Computed values

[optB86b-vdW on r2SCAN geometries] TaN in P-6m2, Ti dissolved, rich limits from the elemental reference phases or the onset of spontaneous vacancy formation, neglecting secondary compound phases (remark: the same calculation in r2SCAN missed its lab check; this route is in doubt): equilibrium activation energy of diffusion by Ta vacancies, from its most stable site (Ta-rich) = 7.17 eV, equilibrium activation energy of diffusion by Ta vacancies, from its most stable site (N-rich) = 4.50 eV
[RPBE on r2SCAN geometries] TaC in Fm-3m, W dissolved, rich limits from the elemental reference phases or the onset of spontaneous vacancy formation, neglecting secondary compound phases (remark: the same calculation in r2SCAN missed its lab check): equilibrium activation energy of diffusion by Ta vacancies, from its most stable site (Ta-rich) = 7.21 eV, equilibrium activation energy of diffusion by Ta vacancies, from its most stable site (C-rich) = 6.79 eV